DFT results

compound  case  method  remark  reaction enthalpy ΔH_r (298 K) [kJ/mol]
ligand-exchange pathway from YCl3 + AlI3 to YCl2I + AlClI2 in the gas phase  -  PBE0-D3(BJ)//ωB97X-D3(BJ)  not checked against measurements  -0.2
ligand-exchange pathway from MoI4 + SiH2Cl2 to MoHI3 + SiHCl2I in the gas phase  -  r2SCAN-D4//ωB97X-D3(BJ)  not checked against measurements  57.1
gas-phase reaction MoO(NH2)3Cl + NH3 → MoO(NH2)4 + HCl  -  PBE0-D3(BJ)//ωB97X-D3(BJ)  the same calculation in ωB97M-V missed its lab check on transition metals' reaction enthalpies  99.2
gas-phase oxidative addition Cu(hfac) + CH3CH2I → Cu(C2H5)(hfac)I  hfac: hexafluoroacetylacetonate  PW6B95-D3(BJ)//ωB97X-D3(BJ)  the same calculation in ωB97M-V missed its lab check on transition metals' reaction enthalpies; a species has a lower, rearranged form  -54.4